Simulation summary

Crystal  Space group  Theory  Reflection dip wavelength λ_dip [nm]  R at the reflectance dip [%]
TiMnNiAl  F-43m  DFT-r2SCAN  520  43
WFeRuZn intermetallic  F4̄3m, No. 216  DFT-r2SCAN  570  53
PtZn₂Ga intermetallic  C2/m, No. 12  DFT-r2SCAN  600  50
Y₈AsTe₄Se₃  R3̄m, No. 166  r2SCAN+rVV10  430  18